Ta-Mn-Co compound TaMnCo2 (Fm-3m)
functional: r²SCAN
density of states within about 0.2 eV of the Fermi energy: 0.450 states/eV per atom
average band velocity magnitude at E_F: 3.755 10⁵ m/s
near-E_F spin polarization: 80.48 %
maximum local spin moment: 3.644 μ_B

Co-Pt compound CoPt (P-3m1), (10-10) facet, thickness t = 6.9 Å
functional: r²SCAN
remark: doubtful: it includes the strain energy of another functional's geometry
γ_surf: 1.84 J/m²

Ga9NAs8 (P31m), neutral v(As) defect (site 3 of 3), 36-atom cell, chemical potentials of the pure elements
functional: DFT-LDA
remark: doubtful: it includes the strain energy of another functional's geometry
formation enthalpy: 2.78 eV

Ba-Sr-Zn-Ga compound Ba2SrZn2Ga2 (R-3m), (11-20) facet, thickness t = 11.2 Å
functional: HSE
vacuum work function: 2.71 eV

potassium gold cobalt oxide (K2AuCoO4) (Amm2), (010) facet, thickness t = 6.6 Å
functional: GGA-PBEsol
computed electronic band gap: 0.00 eV

NaZnSeH (R-3m), neutral Na(Zn) defect, 32-atom cell, chemical potentials of the pure elements
functional: GGA-PBEsol
formation enthalpy: 1.42 eV

Ca2B2SiO7 (P-421m), Bi(Ca) defect, site fraction 1/8
functional: GGA-PBEsol
remark: doubtful: the cell isn't fully relaxed
total spin moment per cell: 1 μ_B
maximum local spin moment: 0.208 μ_B

Na2CdSiSe3S (Cm)
functional: TASK
remark: doubtful
effective mass of electrons: 0.71 m0